Simulation summary

BaSrCaAg3O6 [Cm] / HSE06 (remark: doubtful: the cell and its end members may not have kept one structure) / formation energy referenced to the C2/m phases of BaSr2Ag3O6 and BaCa2Ag3O6: 0.820 meV per atom